DFT results

Within DFT-PBEsol, Fe3Ni13 (P-6m2) is found to have a density of states N(E) averaged over approximately EF ± 0.4 eV of 1.043 states/eV per atom, a spin polarization near the Fermi level of -56.96 % and a maximum local spin moment of 2.829 μ_B. La10Ge3As3 (P31m) was studied in DFT (r2SCAN), where its lattice parameter a equals 9.079 Å and its unit-cell edge length c equals 6.660 Å. Cu2GaAl3 (P-4m2) was studied in hybrid DFT (HSE06) (remark: doubtful), where its density of states N(E) averaged over approximately EF ± 0.4 eV equals 0.258 states/eV per atom. Within DFT-PBEsol, the (0001) surface of Ta4Mo3 (R-3m) (slab thickness = 13.1 Å) is found to have a vacuum work function of 3.81 eV. Within HSEsol, the (110) surface of V3Mo (Cmcm) (slab thickness = 9.8 Å) is found to have a vacuum work function of 4.08 eV. The (10-10) surface of Sc2Pd3Al (P-3m1) (3.9 Å film) was studied in DFT-PBEsol, where its surface formation energy equals 1.62 J/m2. The (110) surface of Ge4C (C2/m) (slab thickness = 10.8 Å) was studied in DFT (r2SCAN), where its surface formation energy equals 1.04 J/m2. Within DFT-PBEsol, LuH2O2Cl (Pnma) is found to have a calculated maximum gap around the Fermi energy of 4.693 eV and a calculated energy separation between the highest filled and lowest empty states of 4.693 eV.